DFT results

According to r²SCAN, a disordered solid solution of ZrxCr1−xO2 (x = 0.75) [No. 14] has a ΔH_mix of 45.4 meV per atom, an Ω (regular solution model) of 0.727 eV per shared site, a total spin moment per atom of 0.00 Bohr magnetons per atom and a relative volume of mixing ΔV_mix/V_Vegard of 1.8 %.

At the r2SCAN+rVV10 shifted to the HSE06 gap level, RbTaS3 [No. 11] shows a computed absorption edge offset above Eg of 0.16 eV, a threshold energy for direct absorption of 10 per micrometer of 2.27 eV, a direct optical absorption coefficient α at λ = 589 nm of 8.5 per μm and an ideal solar cell efficiency for a 0.5 μm thick absorber with direct absorption only of 25.7 %.

According to r2SCAN+rVV10, Cs2Au2P2S6 [No. 12] has an Au-site Vzz of -54.0 ×10²¹ V/m² and an Au quadrupolar asymmetry parameter ηQ of 0.07.

At the r²SCAN level, AgAu3Zn5 [P63/mcm] shows an Au-site Vzz of 6.30 ×10²¹ V/m², an Au quadrupolar asymmetry parameter ηQ of 0.64, an Au quadrupolar coupling magnitude of 83.3 MHz and a highest zero-field quadrupole resonance frequency of the Au nuclei of 44.4 MHz.

According to r²SCAN, Ca2YPt2 [P4/mbm] has a Pt-site Vzz of -22.8 ×10²¹ V/m² and a Pt quadrupolar asymmetry parameter ηQ of 0.66.

According to r²SCAN, La4YN4 [No. 12] has an Y-site Vzz of 1.48 ×10²¹ V/m² and an Y quadrupolar asymmetry parameter ηQ of 0.40.

At the r2SCAN + SOC level, In2VCl2F2 [No. 12] shows a magnetocrystalline anisotropy energy per unit volume of 0.0089 MJ/m³ and a magnetic anisotropy energy (MAE) of 0.0083 meV per magnetic atom.

According to r²SCAN, PrCo4B4 [No. 86] has a mean atoms-in-molecules (AIM) charge on Co of 0.03 e.

At the r²SCAN level, SrLa3Ir [No. 74] shows an Ir quadrupolar coupling magnitude of 350 MHz and a highest zero-field quadrupole resonance frequency of the Ir nuclei of 175 MHz.

At the r²SCAN level, NiPd12Au6 [No. 148] shows an Au quadrupolar coupling magnitude of 15.0 MHz and a highest zero-field quadrupole resonance frequency of the Au nuclei of 7.61 MHz.

According to r2SCAN+rVV10, BaSrAu [No. 12] has a Drude plasma frequency of 1.13 eV, an rms Fermi velocity ⟨v_F²⟩^(1/2) of 2.06 ×10⁵ m/s, a product of resistivity and mean free path of 86.9 ×10⁻¹⁶ Ω m², a lowest Drude plasma frequency of 0.85 eV, a maximum plasma frequency of 1.26 eV and a ρ × λ (best axis) of 73.0 ×10⁻¹⁶ Ω m².

At the HSE06 level, La6PaO12 [No. 148] shows a maximum magnitude of the atomic-sphere moment μ(O) of 0.35 μB.